compound & space group & system & theory & remark & result \\
\hline
WAu5ZnPd & Fmm2 & - & MACE-MPA-0 (machine-learned potential) & doubtful: the cell and its end members may not have kept one structure & mixing energy relative to WAu5Pd2 and WAu5Zn2 in the Fmmm structure -21.02 meV per atom \\
LaCuO3 & R-3c & Mg substituting for La, 25% Mg & SCAN+rVV10 & - & DOS near E_F (about ±0.4 eV) 0.265 states/eV per atom \\
Ag15In4Bi & P4/mmm & neutral In vacancy (site 2 of 2), 40-atom cell, from the pure elements & PET-MAD-S 1.6 (machine-learned potential) & - & energy of formation 1.06 eV \\
tetragonal oxovanadium(V) phosphate (VPO5) & No. 129 & sheet, N = 2 layers & rVV10 & - & cleaving energy 0.43 J/m² \\